fifth intermediate in the aqueous cleavage of the Si-N bond of Si(NH2)2F-NHSiH3 (a cluster model of silicon nitride) by H3PO4, 1 further explicit water, etchant at 1 mol/L, associative path; at this point: adduct | B3LYP-D4/C-PCM | Si–N(leaving group) distance 1.961 Å
the gas-phase reaction TeMeBr → TeMe + Br | r2SCAN-D4//PBE0-D3(BJ) (remark: spin-orbit coupling is treated only roughly) | ΔH_diss(298 K) of the bond 214.1 kJ mol⁻¹
tetragonal (P42/nmc) Hf0.5Zr0.5O2 with Lu on 3.12% of the cation sites and Ta on 3.12% of the cation sites, stress-free, one quasi-random Hf15Zr15LuTaO64 cell | r2SCAN+rVV10 (remark: not checked against measurements) | pseudocubic lattice parameter, shortest axis 5.064 Å | intermediate pseudocubic lattice constant 5.067 Å | longest pseudocubic lattice parameter 5.193 Å
monoclinic HfO2 in P21/c, C on the O site, O sublattice position coordinated by 4 Hf atoms, mean separation 2.20 Å, total spin magnetization 1 μB (charge state -1), 0 μB (charge state -2) | HISS (remark: one charge is never the lowest (negative U); the host also self-traps holes; such barriers missed their lab check, and real ones can be far lower) | Marcus barrier for hole capture in charge state -2 1.66 eV
organosilicate glass (SiCOH) with one methyl group to three Si (modelled as Si30C10O55H30), reaction Si-O + HCl → Si-Cl + H-O of one molecule with one Si-O bond, at one 1.63 Å bond picked as typical, with the attacked Si bonded to 3 O and 1 C, and the leaving O to 2 Si at an angle of 144° to the bond, with the molecule beside it, before it reacts | r2SCAN+rVV10 (remark: the glass is a bond-switching model) | interatomic distance from the attacked Si center to the leaving-group O 1.61 Å | internuclear distance r between the attacked silicon and the chlorine of the attacking molecule 3.78 Å | internuclear distance r from the transferred H to the Cl of the attacking molecule 1.31 Å | distance d(O–H) between the leaving and transferred atoms 3.37 Å
gas-phase reaction Hf(NMe2)3(NEt2) → Hf(NHEt)(NMe2)3 + C2H4 | r2SCAN-D4//PBE0-D3(BJ) (remark: not checked against measurements) | reaction enthalpy ΔHr at T = 298 K 84.7 kJ mol⁻¹
gaseous SiFI3, name: fluorotriiodosilane | ωB97M-V//ωB97X-D3(BJ) (remark: not checked against measurements) | E(neutral) − E(anion) with both at the neutral equilibrium geometry 0.42 eV | electron affinity E(optimized neutral) − E(optimized anion) 1.62 eV | VDE (anion) 2.70 eV
Cl-terminated Si(100)-(2×1), one Cl per dimer atom, etch step (*Si)2(*SiCl)Si• + SF4(g) → (*Si)2(*SiCl)SiF + SF3(g) (the dangling bond taking F from SF4), cell area 1.18 nm² | r2SCAN+rVV10 | length of the newly formed Si-F bond in the product 1.60 Å
initial complex formed between TaCl5 and SiH2 in the gas phase en route to the insertion product Ta(SiH2Cl)Cl4, singlet spin state | r2SCAN-D4//ωB97X-D3(BJ) (remark: not checked against measurements) | relative enthalpy ΔH at 298 K (isolated reactants taken as zero) -119.2 kJ mol⁻¹
reaction MoH(Cp)* → MoH* + (Cp)* on Mo(321) | r2SCAN+rVV10//rev-vdW-DF2 (remark: this method puts whole depositions too far uphill) | reaction energy E_rxn, non-interacting separate adsorbates -0.15 eV
inward diffusion of H at the Al-terminated Al3Ta(110) surface, the most weakly bound atom of an adsorbed layer of 10.0 H atoms/nm² (7 per cell), with the others left on the surface, from its most stable site on the surface to that up to 2.15 Å deep | RPBE on rescaled rev-vdW-DF2 geometries (remark: not checked against measurements) | overall ΔE‡ (no ZPE correction) 0.92 eV
Zr2Ga3 in Fdd2, r2SCAN structure, axes c < a < b | r2SCAN+SOC + Boltzmann transport with a constant mean free path (remark: not checked against measurements) | transverse orbital magnetoresistance Δρ/ρ at Bλ = 100 T nm (averaged over three axes) 1.2 % | transverse orbital magnetoresistance Δρ/ρ at Bλ = 1000 T nm (averaged over three axes) 36 % | three-axis-averaged longitudinal orbital magnetoresistance at Bλ = 100 T·nm 0.45 % | three-axis-averaged longitudinal orbital magnetoresistance at Bλ = 1000 T·nm 13 %
COD overlayer on Ru(0001), 1.59 nm² cell, cod: 1,5-cyclooctadiene | rev-vdW-DF2 | work function Φ at 3.1 nm⁻² 3.41 eV | average Bader charge per adsorbate at a coverage of 3.1 nm⁻² -0.37 e
the reaction COH* → OH* + C* on Si-terminated hexagonal MoSi2(10-11) | rev-vdW-DF2 | r(C···O) of the scissile bond in the transition structure 1.83 Å | imaginary frequency of the transition state (magnitude, rigid slab) 271 cm⁻¹ | transition-state net Bader charge of the adsorbate -2.16 e | ZPE correction to the forward barrier -0.05 eV
elementary step CH3CCHCCH2* + * → CH3CCHCCH* + H* on NiSi2(111) with Si termination | harmonic transition-state theory on RPBE//rev-vdW-DF2 | lg(k_fwd/s⁻¹) at 200 °C 0.1 | lg(k_fwd/s⁻¹) at 300 °C 2.4 | lg(k_fwd/s⁻¹) at 400 °C 4.1 | log10 of the reverse rate constant in s⁻¹ at 300 °C, per site at unit coverages 7.1
gaseous PH2(SMe), name: (methanethiolato)phosphine | ωB97M-V//ωB97X-D3(BJ) (remark: the ion is at best metastable) | P 3p AO contribution to the excess-electron MO (optimized anion) 55 % | S 3p AO contribution to the excess-electron MO (optimized anion) 37 % | portion of the geometry-optimised anion's extra-electron orbital falling outside the shells occupied in the free atoms 4 % | RMS radius of the excess-electron orbital in the relaxed anion 2.3 Å
single Cl atom adsorbed on a suspended h-BN monolayer | DFT-HSE06 (remark: the conduction band edge is a weakly bound state; such values missed their lab check) | (+/0) charge transition level below the CBM 5.93 eV | (0/-) charge transition level below the CBM 3.46 eV
gas-phase protolysis Sc(N(CH3)2)3 + HCl → Sc(N(CH3)2)2Cl + HN(CH3)2 | r2SCAN-D4//ωB97X-D3(BJ) (remark: the same calculation in ωB97M-V missed its lab check on transition metals' reaction enthalpies) | enthalpy change of the reaction at 298 K -129.9 kJ mol⁻¹
amorphous In-Ga-Zn oxide (In:Ga:Zn = 5:1:3), Zn atom (bonded to 4 O; 2.42 Å from the defect) at interstitial H (charge -1; as a hydroxyl; nearest metals Zn at 2.4 Å, Ga at 2.5 Å, In at 2.6 Å, In at 2.7 Å and In at 2.8 Å) | DFT-r2SCAN (remark: not checked against measurements; a learned potential made the glass; metals trap two of the electrons, and in HSE06 such forms are almost never as stable as charge +1; without the cell's charged background, about 0.2 eV higher per unit of positive charge; with the core hole its sign may differ) | Zn 1s XPS binding energy shift (initial-state approximation) referenced to the mean of all Zn sites in the defect-free film 0.40 eV | initial-state Zn 1s core-level binding energy shift relative to the same atom in the defect-free structure 0.50 eV
CH3CH* → CH3* + CH* on Al-terminated Al3Ti(110) | rev-vdW-DF2 (remark: this method missed its lab check) | activation barrier relative to the adsorbed reactant 1.35 eV
wurtzite BeO in P63mc, interstitial H, charge -1, no free-carrier scattering, 1e20 defects/cm³, averaged over directions | r2SCAN + T-matrix and Boltzmann transport (remark: this method missed its lab check on dopants that give free carriers; the defect's scattering is probably a little low) | lattice thermal conductivity at 300 K with defect scattering from force-constant changes only (defect mass neglected) 192 W/m·K
bare copper(111), reaction Hf(NMe2)4 → C8H23HfN4* + H* (by C-H scission; Hf(NMe2)4 = tetrakis(dimethylamido)hafnium) at a full inhibitor layer of butylamine (bound by BuNH2 → C4H10N* + ½ H2; 6.1 per nm²), supercell area of 1.48 nm² | r2SCAN+rVV10 (remark: not checked against measurements; a surface atom is drawn up, over an unknown barrier; from a constrained structure, not a true saddle) | apparent activation energy relative to the separated reactants 3.82 eV | Ea from the adsorbed state 4.30 eV
Ge(001)-(2×1)-Cl surface, reaction SiH4(g) + Cl* → H* + SiH3Cl(g) (exchange with a surface group; the two bonds swap partners) at a surface Ge atom, surface supercell of 2.56 nm² | r2SCAN+rVV10 | transition-state interatomic distance of the H–Ge bond made in the reaction 1.68 Å | transition-state interatomic distance of the Si–Cl bond made in the reaction 2.59 Å | transition-state interatomic distance of the H–Si bond broken in the reaction 1.68 Å | transition-state interatomic distance of the Ge–Cl bond broken in the reaction 2.77 Å | lower bound on the imaginary vibrational wavenumber of the transition state 189 cm⁻¹
aqueous [Ni(C6H8N3O2)(H2O)3]⁺ ion, octahedral, triplet, ligand bound by 1 amine N, 1 carboxyl O and 1 ring N, protonated at ring N; ligand, in any protonation state: L-histidinate | ωB97M-V/SMD//B3LYP-D4 with 12 explicit outer waters | summed IAO partial charge of the outer waters 0.09 e
amorphous InGaZnO_x (In/Ga/Zn molar ratio 1/3/6), O atom (bonded to 4 Zn at 1.91 to 2.02 Å), pristine, quenched model 3 | HSE06 on r2SCAN geometries (remark: such values missed their lab check; a learned potential made the glass) | oxygen-17 quadrupolar coupling C_Q -1.85 MHz
atomic N adsorbed on Si0.5Ge0.5(100)-(2×1), with one H on each dimer atom, coverage 0.82 per nm², reacted: NH (with H from the surface, on Si) | RPBE-D3//r2SCAN+rVV10 (remark: not checked against measurements; one random arrangement of the alloy; other products may be lower) | adsorption energy of the reacted state relative to the gas-phase molecule (negative if exothermic) -4.51 eV
gas-phase dissociative electron attachment e⁻ + InMe(dmp) → InMe⁻ + dmp, dmp: 3-dimethylaminopropyl | PBE0-D3(BJ)//ωB97X-D3(BJ) (remark: not checked against measurements) | thermochemical threshold at 0 K 1.27 eV
gas-phase reaction Ir(EtCp)(cod) → Ir(cyclo[C(CH2)CHCHCHCH])(cod) + CH3, cod: 1,5-cyclooctadiene | ωB97M-V//PBE0-D3(BJ) (remark: not checked against measurements) | reaction enthalpy ΔrH at T = 298 K 342.1 kJ mol⁻¹
CuCl2 (bulk) in C2/m, etch reaction CuCl2(s) + CH3OH(g) → CuCl(OCH3)(g) + HCl(g) | RPBE//r2SCAN+rVV10 (remark: only r2SCAN+rVV10 has a lab check's verdict) | overall energy of reaction per atom etched 1.07 eV
ZrCl2 + I⁺ + 2e⁻ channel in the electron ionization of gas-phase ZrCl2I | r2SCAN-D4//ωB97X-D3(BJ) (remark: not checked against measurements; includes a large, rough spin-orbit shift) | thermochemical threshold at 0 K 14.18 eV
the reaction SiClCH3* → CH3* + SiCl* on Si-terminated ZrSi2(021) (axes c < a < b) | harmonic transition-state theory on r2SCAN+rVV10//rev-vdW-DF2 (remark: the same calculation in rev-vdW-DF2 missed its lab check on barriers) | lg(k_fwd/s⁻¹) at 200 °C -2.8 | lg(k_fwd/s⁻¹) at 300 °C -0.1 | lg(k_fwd/s⁻¹) at 400 °C 1.8 | log10 of the reverse rate constant in s⁻¹ at 300 °C, per site at unit coverages -5.4
amorphous In-Ga-Zn oxide (In:Ga:Zn = 4:2:3), In atom (bonded to 6 O at 2.10 to 2.39 Å), defect-free, quenched sample 4 | r2SCAN with semicore states (remark: such values missed their lab check, which had only other elements; a learned potential made the glass) | ¹¹⁵In NQCC (C_Q) -163 MHz